Computed values

a-Hf0.8Mg0.2O1.1N0.47/4H-SiC / dielectric-dependent PBE0 (remark: a learned potential made the glass) / calculated insulator band gap: 4.483 eV